Calculations on rhombohedral Bi3SbSe2Te4 (R3m) (+1.5% strain applied along the [1-100] axis) with r2SCAN+D3(BJ) yield an energy relative to the unstrained cell of 1.225 meV/atom and a uniaxial stress, positive in tension of 0.831 GPa.